Ni$_3$P, film, in (001) orientation,, approximately 10 Å thick, with Cu on the outermost Ni sites / r2SCAN meta-GGA / workfunction 3.7 eV
Si$_8$C$_5$Ge$_3$ (Cm), P$_\text{Ge}$ center (site 1 of 3), 1/6 substitution / PET-MAD-S 1.6 (machine-learned potential) / energy of substitution -1.0 eV
stannite Cu2HgGeS4 (I-42m), (100) surface, 5.5 Å film / DFT (PBEsol) / ionization energy 5.6 eV
Pd$_5$Te (100) (Cmmm), 8.1-Å-thick slab / DFT (PBEsol) / workfunction 4.9 eV
Ba3IrC3N3 (P63/m), Pd substituting for Ir, 1 in 4 / MVS / calculated widest band gap in the vicinity of the Fermi level 0.523 eV / calculated energy gap between occupied and unoccupied states 0.000 eV
MnFe2Al3, (101) film, about 8 Å thick ({310} on the underlying cubic axes) / PBEsol+DMFT / maximum dynamically screened moment of a d shell in the paramagnetic state 2.815 μ_B / maximum instantaneous local moment of a d shell 3.138 μ_B
CsKTaBr4I2 (I-4m2) / DFT-LDA (remark: doubtful: the cell and its end members may not have kept one structure) / formation energy referenced to the I4/mmm phases of Cs$_2$TaBr$_4$I$_2$ and K$_2$TaBr$_4$I$_2$ 4.167 meV atom⁻¹
Na$_2$MnZrSe$_4$ (P2/m) / HISS (remark: not the ground state) / calculated widest band gap in the vicinity of the Fermi level 1.003 eV / calculated energy gap between occupied and unoccupied states 1.003 eV / maximum local spin moment 4.658 μ_B
Sn3S4Se2, sheet / PBEsol+D3 / ionization energy 6.2 eV
SrZrPdTe3 (P21/m), (010) surface, 4.1 Å film / DFT (PBEsol) / E$_{surf}$ 0.5 J/m^2
BaCa2P2 (P-3m1), neutral Ca vacancy, 45-atom cell / PBEsol+D3(BJ) / cell spin magnetic moment 1.992 μ_B / maximum local spin moment 0.358 μ_B
V$_9$W$_4$ (R$\bar{3}$m) / DFT (PBEsol) / N(E) within ~0.4 eV of E$_F$ 0.877 states/eV per atom